(101)-oriented α-cristobalite SiO2 with a single-silanol surface concentration of 4.9 × 10¹⁴ cm⁻², C atom (in C3H10HfNO2; bonded to 2 H, N and C) of the adsorbed product of the step O-Hf(NEtMe)2(OH)* + H2O → O-Hf(NEtMe)(OH)2* + HNEtMe (earlier: Hf(NEtMe)4 binds at O-H and loses NEtMe as HNEtMe, then H2O replaces the grafted group's NEtMe with OH, releasing HNEtMe), coverage 0.61 per nm² by HSE06 ΔSCF on r2SCAN+rVV10 geometries (remark: not checked against measurements; the product may have lower forms) → core-level C 1s binding-energy shift (relative to C bonded to 2 H, N and C in gaseous Hf(NEtMe)4) 0.38 eV
(2×2)-O/Ru(0001) (0.25 ML, hcp hollow), C atom (bonded to 3 H and C) of intact adsorbed BuOH, coverage 0.99 per nm² by r2SCAN ΔSCF on r2SCAN+rVV10 geometries (remark: not checked against measurements; the hole is probably overscreened in this small cell) → core-level C 1s binding-energy shift (relative to C bonded to 3 H and C in gaseous BuOH, after adding the adsorbate-free surface's work function) -0.74 eV, final-state (screening) part of the C 1s shift (relative to C bonded to 3 H and C in gaseous BuOH, after adding the adsorbate-free surface's work function) -1.56 eV
hydroxylated (-111) face of monoclinic-phase HfO2 bearing 2.3 terminal and 2.3 bridging OH groups per square nanometer, C atom (bonded to 3 H and Si; one of 3 alike) of intact adsorbed SiMe3Cl, coverage 0.76 per nm² by r2SCAN ΔSCF on r2SCAN+rVV10 geometries (remark: not checked against measurements; at best metastable, as a reacted form is lower) → core-level C 1s binding-energy shift (relative to C bonded to 3 H and Si in gaseous SiMe3Cl) -0.62 eV, initial-state part of the C 1s shift (relative to C bonded to 3 H and Si in gaseous SiMe3Cl) 0.63 eV, final-state (screening) part of the C 1s shift (relative to C bonded to 3 H and Si in gaseous SiMe3Cl) -1.25 eV
adsorbate-free Mo(110), C atom (in CH3; bonded to 3 H, and to 3 Mo of the surface) of the adsorbed product of the step OMe* → O* + CH3* (earlier: OMe is adsorbed alone), coverage 0.89 per nm² by RPBE ΔSCF on r2SCAN+rVV10 geometries (remark: not checked against measurements; the product may have lower forms) → core-level C 1s binding-energy shift (relative to C bonded to 3 H and O in gaseous MeOH, after adding the adsorbate-free surface's work function) -3.81 eV
bare α-Al2O3(0001), C atom (bonded to 3 H and C; C-C 1.49 Å) of intact adsorbed acetone, coverage 0.73 per nm² by r2SCAN ΔSCF on r2SCAN+rVV10 geometries (remark: not checked against measurements; less sure, as electrons probably drifted into a level that the hole pulls down) → core-level C 1s binding-energy shift (relative to C bonded to 3 H and C in gaseous acetone) 0.62 eV, final-state (screening) part of the C 1s shift (relative to C bonded to 3 H and C in gaseous acetone) -0.84 eV